Computed values

Within EAM (force field), the TaW<sub>4</sub>Mo<sub>4</sub>(100) surface (space group I4/mmm) (14.2 Å film) is found to have a surface energy per unit area of 2.55 J m⁻². the RuCoNi<sub>2</sub>(11-20) surface (space group R-3m) (7.6 Å film) was studied in optB86b-vdW (remark: doubtful: it includes the strain energy of another functional's geometry), where its surface energy per unit area equals 2.74 J m⁻². Within HSE06 hybrid DFT, the V<sub>2</sub>Pd<sub>2</sub>C(10-11) surface (space group R-3m) (7.3 Å film) (remark: doubtful: it includes the strain energy of another functional's geometry) is found to have a surface energy per unit area of 1.94 J m⁻². Within PET-OMAD-S (machine-learned potential), the Hf<sub>3</sub>WC<sub>4</sub>(010) surface (space group C2/m) (6.4 Å film) is found to have a surface energy per unit area of 3.31 J m⁻². Within DFT-LDA, the BaZnAl<sub>3</sub>(100) surface (space group I-4m2) (13.4 Å film) (remark: doubtful: it includes the strain energy of another functional's geometry) is found to have a surface energy per unit area of 0.98 J m⁻². Within DFT-LDA, the (101) surface of AuAgIn4 (space group P4/mmm) (7.6 Å film) (remark: doubtful: it includes the strain energy of another functional's geometry) is found to have a surface energy per unit area of 0.73 J m⁻². Within DFT-LDA, the Ca<sub>2</sub>Ir<sub>2</sub>InSn<sub>3</sub>(010) surface (space group Cm) (6.5 Å film) (remark: doubtful: it includes the strain energy of another functional's geometry) is found to have a surface energy per unit area of 1.43 J m⁻². the PtAg<sub>2</sub>Cu<sub>4</sub>(11-20) surface (space group R3m) (4.1 Å film) was studied in r2SCAN meta-GGA, where its surface energy per unit area equals 1.55 J m⁻². Within HSE06 hybrid DFT, the Sc<sub>2</sub>N(11-20) surface (space group R-3m) (6.4 Å film) (remark: doubtful: it includes the strain energy of another functional's geometry) is found to have a surface energy per unit area of 1.72 J m⁻². Within r2SCAN+SOC, the BaHfS<sub>3</sub>(10-10) surface (space group R-3c) (4.1 Å film) (remark: doubtful: it includes the strain energy of another functional's geometry) is found to have a surface energy per unit area of 0.44 J m⁻². Within mBEEF, the (010) surface of Pt3S4Te2 (space group C2/m) (11.3 Å film) (remark: doubtful: it includes the strain energy of another functional's geometry) is found to have a surface energy per unit area of 0.71 J m⁻². Within PET-MAD-S 1.6+D3(BJ) (machine-learned potential), the RbAgH<sub>2</sub>Br<sub>4</sub>(100) surface (space group I222) (9.2 Å film) is found to have a surface energy per unit area of 0.33 J m⁻². The (100) surface of CuIrS2 (space group C2/m) (17.5 Å film) was studied in DFT (PBEsol), where its surface energy per unit area equals 0.92 J m⁻². the HfTaSi(100) surface (space group P4/nmm) (5.7 Å film) was studied in DFT (PBEsol), where its surface energy per unit area equals 2.68 J m⁻². Within DFT (PBEsol), the Ru<sub>5</sub>GeSi<sub>4</sub>(110) surface (space group P4/mmm) (4.1 Å film) is found to have a surface energy per unit area of 2.02 J m⁻². The (110) surface of Ta2Nb5 (space group I4/mmm) (6.9 Å film) was studied in r2SCAN meta-GGA, where its surface energy per unit area equals 2.33 J m⁻².